DFT results

| Crystal | Case | Method | Remark | Infrared intensity I⊥ (per cell, field perpendicular to the surface plane) [km/mol] |
|---|---|---|---|---|
| bare a-InGaZnO4 | band of the symmetric C-H stretch of CH3 bonded to Ga (one mode per cell) at the reacting site after the step AlMe2* → AlMe* + Me* (earlier: AlMe3 monomer dissociates at its bond to Me), A_cell = 1.2 nm² | r2SCAN+rVV10 | not checked against measurements; one small patch, and a learned potential made the glass; the product may have lower forms | 1.0 |
| β-Si3N4(0001) surface terminated with 6.0 NH2 and 6.0 NH per nm² | band of the scissor of CH2 bonded to C and N (mixed with the antisymmetric deformation of CH3 bonded to C; the lower in wavenumber of 2 such; one mode per cell) at the reacting site before the step N-Hf(NH2)(NEtMe)2* + NH3 → N-Hf(NH2)2(NEtMe)* + HNEtMe (earlier: Hf(NEtMe)4 binds at N-H and loses NEtMe as HNEtMe, then NH3 replaces the grafted group's NEtMe with NH2, releasing HNEtMe), A_cell = 1.5 nm² | rev-vdW-DF2 | not checked against measurements | 0.1 |
| bare buckled-dimer Ge(100)-p(2×2) surface | band of the C-H stretch of CH2 bonded to C and N (the lower in wavenumber of 2 such; one mode per cell) at the reacting site after the step Hf(NEtMe)4 → Hf(NEtMe)3* + NEtMe*, A_cell = 1.3 nm² | r2SCAN+rVV10 | not checked against measurements; the product may have lower forms | 15 |
| clean Ir(111) surface | band of the rock of CH3 bonded to C (mixed with the twist of CH2 bonded to C and Ir; the 3rd highest in wavenumber of 3 such; one mode per cell) at the reacting site after the step ZnEt* → Zn* + Et* (earlier: ZnEt2 dissociates at its bond to Et), A_cell = 1.0 nm² | r2SCAN+rVV10 | not checked against measurements; noisy force constants; the product may have lower forms | 0.0 |
| O/Ru(0001) at θ = 1/4 ML, hcp hollow sites, (2×2) | band of the Mo-O stretch of O bonded to Mo and Ru (one mode per cell) at the reacting site after the step MoO2Cl2 → MoO2Cl* + Cl*, A_cell = 1.0 nm² | r2SCAN+rVV10 | not checked against measurements; the product may have lower forms | 1.4 |
| AlN(10-10) fully covered with Al–OH and N–H groups (one adsorbate per top-layer Al or N) | band of the torsion of CH3 bonded to N (mixed with the skeletal bend at Hf bonded to three N and two O; 3 modes per cell) at the reacting site after the step O-H* + Hf(NMe2)4 → O-Hf(NMe2)3* + HNMe2, A_cell = 0.9 nm² | r2SCAN+rVV10 | not checked against measurements; noisy force constants; the product may have lower forms; less sure, as it couples to atoms that were held | 9.6 |
| hydroxylated monoclinic HfO2(-111) slab carrying 2.3 bridging and 2.3 terminal OH groups per square nanometer | band of the bend of OH bonded to two Hf (mixed with the antisymmetric Hf-O stretch of O bonded to two Hf; the 4th highest in wavenumber of 4 such; one mode per cell) at the reacting site after the step O-H* + Hf(OMe)4 → O-Hf(OMe)3* + MeOH, A_cell = 1.3 nm² | DFT (PBEsol) | not checked against measurements; the product may have lower forms | 33 |
| bare Cu(111) | band of the antisymmetric deformation of CH3 bonded to N (the higher in wavenumber of 2 such; 2 modes per cell) at the reacting site after the step SiMe3(NMe2) → SiMe3* + NMe2*, 0.9 nm² cell | DFT (PBEsol) | not checked against measurements; the product may have lower forms | 3.2 |
| α-cristobalite SiO2(101) surface with 4.9 single silanol groups per nm² | band of the antisymmetric Si-C stretch of CH3 bonded to Si (mixed with the rock of CH3 bonded to Si; skeletal bend at Si bonded to two C, N and O; one mode per cell) at the reacting site after the step O-H* + SiMe3(NEt2) → O-SiMe2(NEt2)* + CH4, A_cell = 1.6 nm² | r2SCAN+rVV10 | not checked against measurements; the product may have lower forms | 5.0 |
| clean (2 × 1) Si(001) surface | band of the antisymmetric Si-C stretch of C bonded to four Si (mixed with the bend of SiH bonded to C and two Si; skeletal bend at C bonded to four Si; one mode per cell) at the reacting site after the step SiH2Cl2(g) → SiHCl2* + H* (at the two atoms of one dimer (bare Si and bare C)), A_cell = 2.4 nm² | DFT (PBEsol) | not checked against measurements; the product may have lower forms; less sure, as it couples to atoms that were held | 0.0 |
| H-passivated diamond(111) with a single H on each top-layer C | band of the C-H stretch of CH bonded to three C (the higher in wavenumber of 2 such; 3 modes per cell) at the reacting site after the step C-H* + Hf(NMe2)4 → C-Hf(NMe2)3* + HNMe2, A_cell = 0.9 nm² | r2SCAN+rVV10 | not checked against measurements; the product may have lower forms | 11 |
| clean Rh(111) surface | band of the C-H stretch of CH3 bonded to C (mixed with the C-H stretch of CH2 bonded to C and two Rh; the higher in wavenumber of 2 such; one mode per cell) at the reacting site before the step Et* + H* → C2H6 (earlier: C2H6 dissociates at a bond to H), A_cell = 1.0 nm² | r2SCAN+rVV10 | not checked against measurements | 7.9 |